monoclinic zirconia in #14, Sc dopant on a Zr site neighboring a Nb dopant on a Zr site, charge +1, spin 1/2, about C1 symmetry, nucleus: Zr with 7 O at 2.06 to 2.26 Å, 2.26 Å from the atom with the most spin; PBEsol on HSE06 geometries (remark: a lower, rearranged state exists; the isotropic part lacks core polarization); ⁹¹Zr dipolar hyperfine term T (A∥ = a$_{iso}$ + 2T) 0.24 MHz